DFT results

orthorhombic cobalt rhenium sulfide CoReS₄ (space group Cmmm) by PET-OMat-S (machine-learned potential) => formation energy -0.17 eV per atom
orthorhombic Sc-Nb-Mn compound Sc₃NbMn₄ (space group Pmmm) by r²SCAN (remark: doubtful: it includes the strain energy of another functional's geometry) => formation energy 0.13 eV per atom
cubic cesium molybdenum sulfide Cs₄MoS₄ (space group P-43m) by MACE-MPA-0 (machine-learned potential) => formation energy -0.92 eV per atom
monoclinic Zr-Ni-Cu compound Zr₂Ni₂Cu (space group C2/c) by PET-OMat-S (machine-learned potential) => formation energy -0.35 eV per atom